DFT results

harmonic phonons in HSE06 (as a correction to r²SCAN's) run on tetragonal TiMoRuTe (titanium molybdenum ruthenium telluride) (space group P4/nmm, tetragonal), element: Te finished: root-mean-square displacement of Te along one axis at 0 K by HSE06 = 0.0302 Å, root-mean-square displacement of Te along one axis at 298 K by HSE06 = 0.056 Å